yttrium tin telluride (Y<sub>4</sub>SnTe<sub>4</sub>) (C2/m), (010) face, 8.6 Å thick layer; HSE06 hybrid DFT; calculated min. direct gap 0.805 eV
ZrO2, (110) film, about 7 Å thick, with Se for the outermost O; DFT-LDA (remark: doubtful: the gap is so narrow that the bands may be crossed or inverted); calculated min. direct gap 0.226 eV